DFT results

1. orthorhombic Mg3Sb2As2P2 (Cmm2), +1% uniaxial strain along [010], other dimensions held: revTPSS density of states within about 0.2 eV of the Fermi level 0.245 states/eV per atom
2. rhombohedral ruthenium nickel silicide (RuNiSi4) (R-3m): SCAN density of states within about 0.2 eV of the Fermi level 0.325 states/eV per atom
3. Hf3Nb3C4 (P3m1): vdW-DF-cx density of states within about 0.2 eV of the Fermi level 0.619 states/eV per atom
4. monoclinic copper zinc oxide (CuZn3O4) (Cm): vdW-DF2 density of states within about 0.2 eV of the Fermi level 0.607 states/eV per atom
5. TiNbCu2 (Pmm2), at 2 GPa: DFT (r2SCAN) density of states within about 0.2 eV of the Fermi level 0.671 states/eV per atom, mean Fermi velocity 3.998 10⁵ m/s
6. WMoBi2I2 (P-6m2): rev-vdW-DF2 density of states within about 0.2 eV of the Fermi level 1.136 states/eV per atom
7. monoclinic hafnium zirconium titanium silicide (HfZrTi2Si4) (Pm), +1% biaxial strain in the (001) plane, other dimensions held: DFT (PBE) density of states within about 0.2 eV of the Fermi level 0.300 states/eV per atom, energy relative to the unstrained cell 3.353 meV/atom, mean in-plane stress, positive in tension 3.309 GPa
8. hcp tantalum: DFT (PBE) density of states within about 0.2 eV of the Fermi level 1.339 states/eV per atom